Formula & Symmetry & Functional & Result \\
\hline
Pt$_{14}$CuIn & Amm2 & DFT-r2SCAN & d$_{NN}$(Pt–Pt) 2.74 Å; nearest-neighbour Pt–Cu distance 2.75 Å; nearest-neighbour Cu–In distance 2.76 Å \\
MoFe$_{3}$ & Pm-3n & DFT-r2SCAN & d$_{NN}$(Fe–Fe) 2.33 Å; nearest-neighbour Mo–Fe distance 2.61 Å \\